DFT results

[DFT (PBEsol)] (110) rs-MgO/rs-ZnO SL, alternating 1 and 1 cation layers, zero stress, space group P4/mmm, pseudocubic axes with a ≤ b (remark: the same calculation in PBEsol on the r2SCAN+rVV10 structure missed its lab check): high-frequency dielectric constant along a = 4.27, ε_∞ (E ∥ b) = 4.27, ε^∞_cc = 4.28